DFT results

Formula & Symmetry & Functional & Computed band-gap energy [eV] \\
\hline
NbHS$_2$ & P6$_3$/mmc, #194 & HSE06 & 2.29 \\
ordered Ga$_{0.2}$Al$_{0.8}$As & Imm2, #44 & DD-r2SCANH with spin-orbit coupling & 2.19 \\